Simulation summary

reaction Mo(PhEt)* + O* → Mo* + cyclo[C(CH2CH3)(O)CHCHCHCHCH]* on Mo(110), PhEt: ethylbenzene
functional: rev-vdW-DF2
remark: this method missed its lab check; the saddle is only one stage's, and another may be higher; the barrier may be far too high, as the path may not begin at the reactant's lowest pose; DFT didn't follow the whole path
reaction barrier referenced to the separately adsorbed reactants: 2.87 eV

the reaction CH3C(CH2)CHC(CH2)CH2* + O* → CH3C(CH)CHC(CH2)CH2* + OH* on Ru(10-15)
functional: r2SCAN+rVV10//rev-vdW-DF2
remark: the same calculation in rev-vdW-DF2 missed its lab check
reaction barrier referenced to the separately adsorbed reactants: 2.25 eV

surface reaction Al(CH3)2Cl(ads) + TaCl5(ads) → Al(CH3)2Cl2(ads) + TaCl4(ads) on Al-terminated Al3Ta(110)
functional: optB88-vdW//rev-vdW-DF2
remark: the same calculation in rev-vdW-DF2 missed its lab check; further bonds break past the saddle
reaction barrier referenced to the separately adsorbed reactants: 0.49 eV

surface reaction CH2* + O* ⟶ CH* + OH* on the Cu(111) slab
functional: RPBE//rev-vdW-DF2
reaction barrier referenced to the separately adsorbed reactants: 1.01 eV

surface reaction CH3CH2OH* + F* ⟶ CH3CH2O* + HF* on the Ir(111) slab
functional: optB88-vdW//rev-vdW-DF2
remark: the same calculation in rev-vdW-DF2 missed its lab check; a lower minimum lies just before the saddle; the top lies below the separated reactants or products
reaction barrier referenced to the separately adsorbed reactants: 0.16 eV

the reaction MoBr4* + Si* → MoBr3* + SiBr* on Si-terminated Mo3Si(110)
functional: optB88-vdW//rev-vdW-DF2
remark: the same calculation in rev-vdW-DF2 missed its lab check; the saddle has no imaginary mode on a rigid slab; the barrier may be too low, as DFT didn't follow the whole path
reaction barrier referenced to the separately adsorbed reactants: 0.45 eV

the reaction RhCl(CO)2* + B* → Rh(CO)2* + BCl* on Rh(111)
functional: optB88-vdW//rev-vdW-DF2
remark: the same calculation in rev-vdW-DF2 missed its lab check
reaction barrier referenced to the separately adsorbed reactants: 0.36 eV

reaction Ti(N(CH3)2)(NH2)(Cp)* + H* → Ti(NH2)(Cp)* + HN(CH3)2* on N/Ti-terminated TiN(100)
functional: optB88-vdW//rev-vdW-DF2
remark: the same calculation in rev-vdW-DF2 missed its lab check; the saddle is only one stage's, and another may be higher; DFT didn't follow the whole path
reaction barrier referenced to the separately adsorbed reactants: 1.53 eV

reaction H2* + Br* → HBr* + H* on Si-terminated hexagonal MoSi2(10-11)
functional: optB88-vdW//rev-vdW-DF2
remark: the same calculation in rev-vdW-DF2 missed its lab check; the surface itself rearranges; DFT didn't follow the whole path
reaction barrier referenced to the separately adsorbed reactants: 1.32 eV

the reaction TiI4* + Si* → TiI3* + SiI* on Si-terminated C54-TiSi2(111)
functional: RPBE//rev-vdW-DF2
remark: the surface itself rearranges
reaction barrier referenced to the separately adsorbed reactants: 0.35 eV

reaction of adsorbed ScCp2Cl with adsorbed AlH(CH3)2 to give adsorbed ScCp2 and adsorbed AlH(CH3)2Cl on the Al/Sc-terminated (111) surface of Al3Sc
functional: RPBE//rev-vdW-DF2
remark: the path may rise further; only an estimate, as no saddle converged; further bonds break past the saddle
reaction barrier referenced to the separately adsorbed reactants: 1.11 eV

reaction of adsorbed N2H4 with adsorbed F to produce adsorbed NH2NH and HF on the Mo/N-terminated (001) surface of β-Mo2N
functional: rev-vdW-DF2
remark: this method missed its lab check; a lower minimum lies just before the saddle
reaction barrier referenced to the separately adsorbed reactants: 1.05 eV

reaction Ti(N(CH3)2)2Cl* + AlH3Cl* → TiH(N(CH3)2)2Cl* + AlH2Cl* on Al-terminated γ-TiAl(110)
functional: rev-vdW-DF2
remark: this method missed its lab check; a bond is so stretched that an adsorbate may be little more than its pieces
reaction barrier referenced to the separately adsorbed reactants: 0.34 eV

the reaction PtF6* + Si* → PtF5* + SiF* on Si-terminated PtSi(011) (axes b < a < c)
functional: r2SCAN+rVV10//rev-vdW-DF2
remark: the same calculation in rev-vdW-DF2 missed its lab check; the surface itself rearranges; DFT didn't follow the whole path
reaction barrier referenced to the separately adsorbed reactants: 0.90 eV

reaction Cu(hfac)2* + H* → Cu(hfac)* + Hhfac* on Al-terminated θ-CuAl2(001), Hhfac: hexafluoroacetylacetone (enol), hfac: hexafluoroacetylacetonate
functional: r2SCAN+rVV10//rev-vdW-DF2
remark: the same calculation in rev-vdW-DF2 missed its lab check
reaction barrier referenced to the separately adsorbed reactants: 1.15 eV

surface reaction AlH(CH3)2(ads) + TiF4(ads) → AlH(CH3)2F(ads) + TiF3(ads) on Al-terminated Al3Ti(110)
functional: rev-vdW-DF2
remark: this method missed its lab check
reaction barrier referenced to the separately adsorbed reactants: 0.87 eV